At the r2SCAN, harmonic level, CuTi3S6 [R-3, No. 148] (element: Cu) shows a single-axis r.m.s. atomic displacement √⟨u²⟩ of Cu at T = 298 K (r2SCAN meta-GGA) of 0.140 angstrom.